Compound, Symmetry, System, Theory, Remark, Result
monoclinic TaNb2W8, No. 12, "(001)-oriented surface, 6.9 Å slab", vdW-DF-cx, doubtful: it includes the strain energy of another functional's geometry, surface energy 4.07 J/m²
orthorhombic CdNiF4, No. 65, "(010)-oriented surface, 10.4 Å slab", GGA-PBEsol, -, electron affinity 5.65 eV
TaV2Si6, C222, -, r²SCAN, -, density of states within about 0.2 eV of the Fermi level 0.450 states/eV per atom
monoclinic In2Si2O7, No. 12, "W_Si defect, sublattice concentration 1/6", GGA-PBEsol, "doubtful: the moment doesn't fit the electron count, so bands are partly filled on this k-mesh", net spin moment of the cell 1.333 μB; largest spin moment on one atom 0.457 μB
orthorhombic TaW2SnS8, No. 44, -, r2SCAN+rVV10, -, density of states within about 0.4 eV of the Fermi level 0.202 states/eV per atom
orthorhombic Ba2VN3, No. 63, "neutral Vac_V defect, 36-atom host supercell", HSE, -, calculated gap between filled and empty levels 0.441 eV; net spin moment of the cell 5 μB; largest spin moment on one atom 0.872 μB
trigonal P2WO8, No. 164, -, r2SCAN+rVV10, -, electron effective mass 0.68 electron masses
orthorhombic Y4PtAu3, No. 25, "neutral V_Pt defect, 32-atom host supercell, chemical potentials taken from the elemental phases", r2SCAN+D3(BJ)+SOC, doubtful: it includes the strain energy of another functional's geometry, formation energy 2.87 eV
orthorhombic ZrTi2Ir2RhIn3, No. 38, -, GGA-PBEsol, -, volume 17.2 Å³ per atom
tetragonal Cr8Rh, No. 139, "neutral V_Cr defect (8-fold site), 27-atom host supercell", HSE12s, -, density of states within about 0.4 eV of the Fermi level 0.605 states/eV per atom
hexagonal Mn3CdGe2, No. 191, -, HSE, -, transverse speed of sound in a polycrystal 2.487 km/s; elastic Debye temperature 305.0 K
trigonal NbW3Se5Te3, No. 156, "neutral W_i defect, 36-atom host supercell", vdW-DF, -, density of states within about 0.4 eV of the Fermi level 0.185 states/eV per atom
hexagonal Zr5AgSn3, No. 193, "neutral V_Sn defect, 36-atom host supercell, chemical potentials taken from the elemental phases", r²SCAN, -, formation energy 3.20 eV
trigonal Ti3VAl2N2, No. 156, "(11-20)-oriented surface, 7.3 Å slab", r2SCAN+D3(BJ), -, calculated band gap 0.00 eV
tetragonal CsKPdH2, No. 107, "(110)-oriented surface, 6.0 Å slab", HSE, -, distance between the film's outermost nuclei 3.675 Å; shortest distance between two atoms 1.689 Å
monoclinic Ni3B2, No. 12, -, GGA-PBEsol, -, volume 8.3 Å³ per atom